DFT results

crystal, system, functional, remark, result
interstitial N at the Σ7 (321)[-111] symmetric tilt grain boundary in CsCl-type NiAl, 3.26 solute atoms per nm², PBEsol + Landauer transport, the same calculation in r2SCAN missed its lab check on pure metals' clean boundaries; may not be converged, specific resistance added to the clean boundary's 0.486 fΩ m²; specific resistance 1.20 fΩ m²; mean electron reflection probability 55.7 %; Landauer conductance per area 0.4654 ×10¹⁵ S/m²
N dangling-bond defect (Ga2Al back-bonded) in the near-interface region of the Al2O3/Al0.25Ga0.75N(0001) stack, "N-face Al0.25Ga0.75N(000-1)/Al2O3, interface no. 2, 1.3 Å on the Al0.25Ga0.75N side", r2SCAN, one site in one model; the same calculation in HSE06 failed its lab check on Si and SiC, transition level above valence band of Al0.25Ga0.75N (0/-1) 1.04 eV
"m-HfO2 (001) slab in vacuum (P21/c, 6 cation layers)", "double-sided H2O adsorption, 1 per side per 26 Å² cell", r²SCAN+rVV10, the same calculation in HSE06 missed its lab check; sensitive to the arrangement of H; the k-mesh can miss a band edge, "ionisation energy (from the bulk band edge, mean of both faces) 7.11 eV"
nonpolar layered hexagonal AlN in which the layers are held flat and scandium substitutes for 50% of all cations while occupying only alternate basal layers, fully relaxed Al24Sc24N48 supercell, r2SCAN, -, lattice constant a 3.525 Å; lattice constant c 4.349 Å
cyclic surface species cyclo[CCCH2CHCHCHCHCH] on the mixed aluminum/iridium-terminated IrAl(110) face, -, rev-vdW-DF2, -, shortest bond from adsorbate C to surface Ir 2.11 Å; shortest bond from adsorbate C to surface Al 2.16 Å; longest C-C bond length within the adsorbate 1.53 Å
low-density non-crystalline InGaZnO4 (mass density 5.53 g/cm³), "O vacancy (charge +1; the missing O was bonded to 1 In, 1 Ga and 1 Zn; nearest metals Ga at 1.9 Å, In at 2.1 Å, Zn at 2.7 Å, Zn at 2.8 Å and Zn at 3.4 Å)", HSE06, not checked against measurements; a learned potential made the glass; it may ionize in a larger cell, energy relative to the mean of the two neighbouring charge states (positive if this form is never stable) 0.33 eV
amorphous oxide with a metal composition of In:Ga:Zn = 1:2:1, "In atom (neighbours O at 2.09, 2.14, 2.20, 2.24, 2.24 and 2.34 Å; nearest metal Ga at 2.95 Å; 4.74 Å from the defect) at an O vacancy (charge +1; the missing O was bonded to 1 In, 1 Ga and 1 Zn; nearest metals Ga at 1.9 Å, Zn at 2.0 Å, In at 2.6 Å, In at 3.1 Å and Ga at 3.4 Å)", r2SCAN, not checked against measurements; a learned potential made the glass; this method's Ga and In couplings were 30 to 70% too small in two measured radicals; the isotropic part lacks core polarization; this form is never the stable one in HSE06, isotropic ¹¹⁵In hyperfine coupling 140 MHz; principal ¹¹⁵In hyperfine value (smallest in size) 138 MHz; principal ¹¹⁵In hyperfine value (middle in size) 138 MHz; principal ¹¹⁵In hyperfine value (largest in size) 145 MHz
glassy Ga2O3, "O atom (bonded to 3 Ga; 3.65 Å from the defect) at an O vacancy (charge 0; the missing O was bonded to 3 Ga; nearest metals Ga at 1.4 Å, Ga at 1.5 Å, Ga at 2.3 Å, Ga at 3.2 Å and Ga at 3.6 Å)", r2SCAN, not checked against measurements; a learned potential made the glass; with the core hole its sign may differ, initial-state O 1s binding-energy shift (relative to its element's mean in the defect-free film) -0.10 eV; initial-state O 1s binding-energy shift (relative to the same atom without the defect) -0.22 eV